We ran r²SCAN on NaYZn(SO4)3 (R3c, No. 161) and found that its formation energy is -1.99 eV per atom.
We ran r²SCAN on a (42-1)-oriented surface of Zr5Al13Ge2 (C2/m, No. 12) and found that its surface energy is 1.50 J/m².
We ran r²SCAN on Cs12Ag5BiAuTa5Te20Se4 (F222, No. 22) and found that its volume is 41.4 Å³ per atom.
We ran HSE06 on calcium ferrite-type CaAl2O4 (remark: without LO-TO splitting) and found that its highest zone-center phonon frequency is 800 cm⁻¹.
We ran r²SCAN on Na5SrGeSb5(PO4)12 (P2/m) and found that its density is 3.68 g/cm³ and its cohesive energy is 4.98 eV/atom.
When a (210)-oriented surface of YIrAl (Pnma, No. 62) is calculated with r²SCAN, the work function is 3.70 eV.
When TiNiSi-type TiPtGe is calculated with r²SCAN, the theoretical band gap is 0.00 eV.
As measured, Zr3N4 (cubic Th3P4 type, I-43d) has a band gap of 1.6 eV (direct; spectroscopy combined with theory, soft X-ray spectroscopy). When trizirconium tetranitride (Zr3N4) (C2/m, No. 12) is calculated with HSE06, the theoretical least direct gap is 1.74 eV.
When AcScS3 (Pnma) is calculated with r2SCAN+rVV10, the bulk modulus is 80 GPa.
When a (112)-oriented surface of Pd5AuSn2 (P4/mmm, No. 123) (slab: large) is calculated with RPBE, the adsorption energy of H by RPBE is -0.41 eV, the adsorption energy of S by RPBE is -0.48 eV and the adsorption energy of H less that of S by RPBE is 0.07 eV.
When LiIr4Bi12 (Im-3) is calculated with r2SCAN+rVV10, the formation energy is -0.07 eV per atom.
We ran r²SCAN on a (0001)-oriented surface of NaLiTlMgSbSe4 (R3m, No. 160) and found that its surface energy is 0.19 J/m².
We ran r2SCAN+rVV10 on the (10-10) surface of CsNO3 (P31) and found that its surface energy is 0.27 J/m².
When Ba8Bi3AsSe2 (P21/m, No. 11) is calculated with r²SCAN, the volume is 42.4 Å³ per atom.
When Sr2Si5N8 (Pmn21) is measured, the optical gap is 4.4 eV (approximate, reflection spectrum). We ran r²SCAN on Sr2Si5N8 (Pnma, No. 62) and found that its theoretical band gap is 3.80 eV.
We ran HSE06 on NaBeAs (P63/mmc) and found that its theoretical band gap is 1.99 eV.
We ran DD-r2SCANH with spin-orbit coupling on lead-tin yellow type I (Pb2SnO4) (P42/mbc, No. 135) and found that its theoretical band gap is 3.84 eV.
We ran r²SCAN on a (10-10)-oriented surface of Sc5Ru3 (P63/mcm, No. 193) and found that its adsorption energy of whole CH4 in r2SCAN is -0.13 eV.
When Ru2Pt (R-3m, No. 166) is calculated with r²SCAN, the formation energy is 0.00 eV per atom.
When the (111) surface of Ba2Fe2O5 (P4/mmm) is calculated with r²SCAN (remark: may be polar), the surface energy is 0.82 J/m².
We ran r²SCAN on Ni7Pd3Au2 (P-1, No. 2) and found that its bulk modulus is 178 GPa.
We ran r²SCAN on Mg6SnO8 (Fm-3m, No. 225) and found that its density is 4.19 g/cm³, its energy above competing phases is 64 meV/atom and its cohesive energy is 5.11 eV/atom.
We ran DD-r2SCANH with spin-orbit coupling on zircon-type ZrSiO4 and found that its excess of the least direct gap over the band gap by DD-r2SCANH is 0.29 eV.
When Sb3Se2 (R-3m) is calculated with r2SCAN+rVV10, the formation energy is -0.12 eV per atom.